Computed values

Crystal & Case & Functional & Cell volume divided by the number of cation sites [Å³] \\
\hline
tetragonal (P42/nmc) ZrO2 with Sn on 6.25% of the cation sites and uncompensated vacancies on 1.56% of the O sites & stress-free, one quasi-random Zr30Sn2O63 cell & r²SCAN+rVV10 & 33.73 \\